Calculated properties

tetragonal Pt8Te [I4/mmm], neutral V_{Pt} center (next to 10 Pt and 2 Te), Pt-rich limit, 27-atom supercell by TM (remark: doubtful: it includes the strain energy of another functional's geometry) => formation energy 0.8 eV
triclinic Pb8S4Se3Te [P-1], neutral Te_{S} center (site 1 of 2), 32-atom supercell, elemental reference states by r2SCAN+rVV10+SOC (remark: doubtful: it includes the strain energy of another functional's geometry) => formation energy 0.5 eV
trigonal SnGeSeTe [P3m1], neutral V_{Te} center (site 1 of 3), 48-atom supercell, elemental reference states by r²SCAN => formation energy 2.2 eV
monoclinic MgAg5Ga6 [C2/m], neutral Mg_{Ga} center (site 2 of 2), 36-atom supercell, elemental reference states by GGA-PBEsol => formation energy -0.3 eV
monoclinic Pb7S3Se4 [C2/m], neutral S_{Se} center (site 2 of 2), 42-atom supercell, elemental reference states by GGA-PBEsol => formation energy 0.0 eV
In5GaP5As [Pmm2], neutral P vacancy (site 4 of 5), 24-atom cell, from the pure elements by WC (remark: doubtful: it includes the strain energy of another functional's geometry) => formation energy 2.5 eV
La2Au7Al3 [P2/m], neutral B interstitial, 24-atom cell, from the pure elements by SevenNet-l3i5 (machine-learned potential) => formation energy 1.3 eV
In2Ga4As5Sb [C2], neutral As interstitial, 24-atom cell, from the pure elements by r²SCAN => formation energy 2.8 eV
B-tantalum pentoxide, neutral H_{i} center, Ta-rich limit, 28-atom supercell by HSE (remark: doubtful: it includes the strain energy of another functional's geometry) => formation energy 1.1 eV
Hf5MoN6 [P-6m2], neutral N vacancy (site 2 of 3), 48-atom cell, from the pure elements by PET-OMAD-S (machine-learned potential) => formation energy 3.5 eV
monoclinic In6Ga2As7Sb [Cm], neutral V_{As} center (site 5 of 7), 48-atom supercell, elemental reference states by r²SCAN (remark: doubtful) => formation energy 2.8 eV
tetragonal Sc3Rh2Al [P4/mmm], neutral V_{Rh} center, 24-atom supercell, elemental reference states by vdW-DF-cx (remark: doubtful: it includes the strain energy of another functional's geometry) => formation energy 2.6 eV
triclinic GaAlS3 [P1], neutral V_{Al} center (4-fold site), 30-atom supercell, elemental reference states by LDA (remark: doubtful: it includes the strain energy of another functional's geometry) => formation energy 4.9 eV
trigonal Ti6AuAs2 [P31m], neutral V_{Ti} center (11-fold site), 27-atom supercell, elemental reference states by mBEEF (remark: doubtful: it includes the strain energy of another functional's geometry) => formation energy 1.9 eV
rhombohedral Y3Sc2 [R-3m], neutral Y_{Sc} center, Y-rich limit, 35-atom supercell by HSE (remark: doubtful: it includes the strain energy of another functional's geometry) => formation energy 0.3 eV
cubic Ba3Bi4O12 [Im-3], neutral O_{i} center, 38-atom supercell, elemental reference states by LDA (remark: doubtful: it includes the strain energy of another functional's geometry) => formation energy 0.6 eV